When GePTe₃ (R3̄, No. 148) is calculated with optB88-vdW, the calculated band gap is 0.0 eV. When tungstenite (WS₂) (P6₃/mmc, No. 194) (strained +3.38% in shear between [112̄0] and [0001]) is calculated with rVV10, the lowest optical phonon at the zone centre (negative if imaginary) is 21.51 cm⁻¹.